Q: What does r2SCAN give for TaNbC (No. 156)?
A: The logarithmic average phonon frequency ω_log in r2SCAN is 21.8 meV and the λ⟨ω²⟩ (r2SCAN) is 258 meV².